{"formula": "Si(100)-(2×1), with one OH and one H on each dimer, and every OH on the same side of the row", "case": "reaction O-H* + Ti(NMe2)4 → O-Ti(NMe2)3* + HNMe2 (first ligand exchange), 1.18 nm² cell", "xc": "RPBE//r2SCAN+rVV10", "remark": "r2SCAN+rVV10 missed its lab check on barriers", "intrinsic activation energy (adsorbed state to transition state) [eV]": 0.01, "transition-state energy relative to the separated reactants [eV]": 0.97, "activation barrier for the reverse reaction, starting from the adsorbed products [eV]": 0.98, "overall kinetic barrier (largest E_later − E_earlier over all pairs of states, counting desorption) [eV]": 0.97}
{"formula": "chlorine-treated α-Al2O3(0001) carrying 5.1 terminal Cl/nm² and 5.1 bridging OH/nm²", "case": "reaction O-H* + Ta(NMe2)5 → O-Ta(NMe2)4* + HNMe2 (first ligand exchange), periodic surface cell, 1.37 nm²", "xc": "r2SCAN+rVV10", "remark": "this method missed its lab check on barriers; a higher saddle may lie on the way", "activation energy from an intermediate [eV]": 4.16, "transition-state energy relative to the separated reactants [eV]": 1.54, "reverse activation energy from an intermediate [eV]": 3.19}
{"formula": "α-cristobalite SiO2(101) with 4.9 single silanols per nm²", "case": "reaction B-O-H* + Ti(OMe)4 → B-O-Ti(OMe)3* + MeOH (next cycle's ligand exchange; following O-H* + BCl3 → O-BCl2* + HCl and then O-BCl2* + H2O → O-BCl(OH)* + HCl and then O-BCl(OH)* + H2O → O-B(OH)2* + HCl; the grafted B is bonded to one O of the surface), 1.63 nm² cell", "xc": "RPBE//r2SCAN+rVV10", "remark": "r2SCAN+rVV10 missed its lab check on barriers", "intrinsic activation energy (adsorbed state to transition state) [eV]": 0.78, "transition-state energy relative to the separated reactants [eV]": 1.02, "activation barrier for the reverse reaction, starting from the adsorbed products [eV]": 0.44, "overall kinetic barrier (largest E_later − E_earlier over all pairs of states, counting desorption) [eV]": 1.02}
{"formula": "amorphous Si3N4 with 4.3 NH2 and 4.3 NH per nm²", "case": "etch step (*N)3Si(NH2) + HF(g) + HF(g) → (*N)3SiF + HF(g) + NH3(g) (HF replacing NH2, with a second HF as the proton's relay), at the Si that starts bonded to N at 1.72, N at 1.75, N at 1.77 and N at 1.77 Å, whose 1.72 Å bond breaks, 1.16 nm² cell", "xc": "r2SCAN+rVV10", "remark": "this method missed its lab check on barriers; a higher saddle may lie on the way; a proton is already shared or passed in the adsorbed state; its edge-sharing tetrahedra may be unusually reactive; one patch of a glass that a learned potential made; one site of one small amorphous model; the saddle covers only a later part of the step; the surface is metastable, as it has a lower form", "barrier height ΔE‡ above the adsorbed pre-reaction complex [eV]": 1.12}
{"formula": "otherwise H-covered 4H-SiC(11-20)", "case": "reaction SiCl2(g) + CH3* → CH2(SiHCl2)* (insertion in a surface bond) at a surface Si atom, a neighbouring C bears H, 1.07 nm² cell", "xc": "HSE06-D3(BJ)//r2SCAN+rVV10", "remark": "not checked against measurements; a higher saddle may lie on the way", "intrinsic activation energy (adsorbed state to transition state) [eV]": 2.29, "transition-state energy relative to the separated reactants [eV]": 1.42, "activation energy of the backward reaction [eV]": 3.39, "overall E_a (max. rise from any state to a later state) [eV]": 2.29}
{"formula": "Si0.5Ge0.5(100)-(2×1), with one H on each dimer atom", "case": "reaction Si-H* + Ti(NMe2)4 → Si-Ti(NMe2)3* + HNMe2 (ligand exchange on a hydrogen-ended surface), 1.22 nm² cell", "xc": "HSE06-D3(BJ)//r2SCAN+rVV10", "remark": "not checked against measurements; a lower path may exist; one random arrangement of the alloy; the saddle covers only part of the step", "ΔE‡ (from the adsorbed state) [eV]": 0.55, "transition-state energy relative to the separated reactants [eV]": -0.24, "E_a,rev (from adsorbed products) [eV]": 0.27, "overall kinetic barrier for reaction and desorption (largest cumulative climb between any state and a later one) [eV]": 0.55}
{"formula": "H-covered AlN(000-1) surface", "case": "reaction CH3(g) + H* → CH4(g) (abstraction by a radical) at a surface N atom, 3/4-monolayer H on the top-layer atoms, 1.00 nm² in-plane cell", "xc": "rev-vdW-DF2//r2SCAN+rVV10", "remark": "r2SCAN+rVV10 missed its lab check on barriers", "intrinsic activation energy (adsorbed state to transition state) [eV]": 0.32, "transition-state energy relative to the separated reactants [eV]": 0.11, "activation barrier for the reverse reaction, starting from the adsorbed products [eV]": 0.38}
{"formula": "amorphous HfO2 with 6.7 F per nm²", "case": "ligand transfer F* + SiCl(CH3)3 → Cl* + SiF(CH3)3, which hands Cl to a top Hf atom (originally bonded to 5 F and 1 O), 1.19 nm² cell", "xc": "rev-vdW-DF2//r2SCAN+rVV10", "remark": "r2SCAN+rVV10 missed its lab check on barriers; one patch of a glass that a learned potential made; the barrier may be largely the molecule's release from another site; the surface is metastable, as it has a lower form", "barrier height measured from the adsorbed state [eV]": 0.98, "transition-state energy relative to the separated reactants [eV]": 0.25, "reverse activation barrier relative to the adsorbed products [eV]": 0.86}
{"formula": "amorphous SnO2", "case": "reaction Sn-O + NH3 → Sn-NH2 + H-O of one molecule with one Sn-O bond, at the bond with the lowest transition state found", "xc": "r2SCAN on r2SCAN+rVV10 geometries", "remark": "barely checked against measurements; a learned potential made the glass; probably about 0.2 eV too low, to judge by coupled cluster on molecules; the search is unsure in glasses with a metal; the attacked bond doesn't fully break; includes the molecule's move from another atom, where it may react more easily", "barrier to reaction from the molecule's energetically most favourable state beside the bond [eV]": 0.47}
{"formula": "HfF4(100)", "case": "ligand transfer F* + Ga(CH3)3 → CH3* + GaF(CH3)2, which hands CH3 to a top Hf atom (originally bonded to 6 F), 1.52 nm^2 surface supercell", "xc": "RPBE//r2SCAN+rVV10", "remark": "r2SCAN+rVV10 missed its lab check on barriers; a lower path may exist", "barrier height measured from the adsorbed state [eV]": 0.11, "transition-state energy relative to the separated reactants [eV]": 0.40, "reverse activation barrier relative to the adsorbed products [eV]": 0.10}
{"formula": "bare rutile TiO2(110)", "case": "etch step NF3(g) → 2 F (each on 1 Ti) + NF (on 1 O), with the surface's Ti-O parted (NF3 breaking its N-F bond), 1.15 nm² cell", "xc": "HSE06-D3(BJ)//r2SCAN+rVV10", "remark": "not checked against measurements; sensitive to the slab's thickness", "barrier height measured from the adsorbed state [eV]": 1.01, "transition-state energy relative to the separated reactants [eV]": 0.62, "reverse activation barrier, E_a,rev [eV]": 4.29, "overall activation barrier (maximum energy increase from any state to a subsequent one) [eV]": 1.01}
{"formula": "amorphous ZnSnO3 network", "case": "reaction Zn-O + NH3 → Zn-NH2 + H-O of one molecule with one Zn-O bond, at the bond with the most stable TS found", "xc": "rev-vdW-DF2 on r2SCAN+rVV10 geometries", "remark": "barely checked against measurements; a learned potential made the glass; probably about 0.2 eV too low, to judge by coupled cluster on molecules; the search is unsure in glasses with a metal; a higher saddle may lie on the way", "barrier to reaction from the molecule's energetically most favourable state beside the bond [eV]": 0.55}
{"formula": "otherwise clean GaAs(001)-β2(2×4)", "case": "reaction PH2* + H* → PH* + H2(g) (elimination from an adsorbed fragment; the group's H leaves with the other site's H) at a threefold atom at the trench's edge and the dimer atom that it bears (Ga-PH2 and As-H), 2.55 nm² cell", "xc": "rev-vdW-DF2//r2SCAN+rVV10", "remark": "not checked against measurements", "reaction barrier [eV]": 1.86}
{"formula": "OSG (SiCOH) with one methyl group per Si atom (modeled as Si22C22O33H66)", "case": "reaction Si-O + CH3OH → Si-OCH3 + H-O of one molecule with one Si-O bond, at the bond with the most stable TS found", "xc": "rev-vdW-DF2 on r2SCAN+rVV10 geometries", "remark": "barely checked against measurements; the glass is a bond-switching model; probably about 0.2 eV too low, to judge by coupled cluster on molecules", "barrier to reaction from the molecule's energetically most favourable state beside the bond [eV]": 1.40}
{"formula": "Ge(111):H (1 H per top Ge)", "case": "etch step (*Ge)GeH3 → *GeH + GeH2(g) (GeH2 leaving), supercell cross-section 1.25 nm²", "xc": "r2SCAN+rVV10", "remark": "this method missed its lab check on barriers; a lower path may exist; the products lie above the transition state; the saddle covers only part of the step", "activation barrier [eV]": 1.56, "overall barrier height (greatest energy of any state above any preceding one, desorption steps included) [eV]": 2.42}
{"formula": "amorphous Ta2O5 surface with an OH density of 4.7 nm⁻²", "case": "reaction O-H* + AlCl3 → O-AlCl2* + HCl (first ligand exchange), periodic surface cell, 1.27 nm²", "xc": "HSE06-D3(BJ)//r2SCAN+rVV10", "remark": "r2SCAN+rVV10 missed its lab check on barriers; a higher saddle may lie on the way; one patch of a glass that a learned potential made; other bonds change too", "ΔE‡ (from the adsorbed state) [eV]": 1.16}